Computed values

Task: estimate the PBE+D3(BJ) result for SnO (Pmn21) (+1% uniaxial strain along [001], other dimensions held).
Answer: mean nearest-neighbour distance 2.153 angstrom, min. O–1NN distance 2.153 angstrom and distance from oxygen to the furthest atom in its first coordination sphere 2.167 angstrom

Task: estimate the DFT-PBEsol result for HgZnSSe (P3m1) (+1.6% biaxial strain in the (0001) plane, other dimensions held).
Answer: mean nearest-neighbour distance 2.471 angstrom, min. Hg–1NN distance 2.536 angstrom and distance from mercury to the furthest atom in its first coordination sphere 2.651 angstrom